Computed values

Al2CoO4 [Fd-3m, #227] / DFT-r2SCAN (remark: not an altermagnet) / current spin polarization P (maximized over direction) 0.00 % / largest altermagnetic splitting between spin-up and spin-down bands 0.00 eV / average altermagnetic spin splitting 0.000 eV
Mo9O26 [P2/c, #13] / r²SCAN+U (remark: not an altermagnet) / current spin polarization P (maximized over direction) 0.00 % / largest altermagnetic splitting between spin-up and spin-down bands 0.00 eV / average altermagnetic spin splitting 0.000 eV
AlMnFe2 [I4/mmm, #139] / DFT-r2SCAN (remark: not an altermagnet) / current spin polarization P (maximized over direction) 0.00 % / largest altermagnetic splitting between spin-up and spin-down bands 0.00 eV / average altermagnetic spin splitting 0.000 eV
Al3FeY2 [R-3m, #166] / DFT-r2SCAN (remark: not an altermagnet) / current spin polarization P (maximized over direction) 0.00 % / largest altermagnetic splitting between spin-up and spin-down bands 0.00 eV / average altermagnetic spin splitting 0.000 eV
Mn2LaSi2 [I4/mmm, #139] / DFT-r2SCAN (remark: not an altermagnet) / current spin polarization P (maximized over direction) 0.00 % / largest altermagnetic splitting between spin-up and spin-down bands 0.00 eV / average altermagnetic spin splitting 0.000 eV
V4SiSe4S4 [F-43m, #216] / DFT-r2SCAN (remark: not an altermagnet) / current spin polarization P (maximized over direction) 0.00 % / largest altermagnetic splitting between spin-up and spin-down bands 0.00 eV / average altermagnetic spin splitting 0.000 eV
pyroxmangite (MnSiO3) [P-1, #2] / r²SCAN+U (remark: not an altermagnet) / current spin polarization P (maximized over direction) 0.00 % / largest altermagnetic splitting between spin-up and spin-down bands 0.00 eV / average altermagnetic spin splitting 0.000 eV
RuZnLaSrO6 [Pc, #7] / DFT-r2SCAN (remark: not an altermagnet) / current spin polarization P (maximized over direction) 0.00 % / largest altermagnetic splitting between spin-up and spin-down bands 0.00 eV / average altermagnetic spin splitting 0.000 eV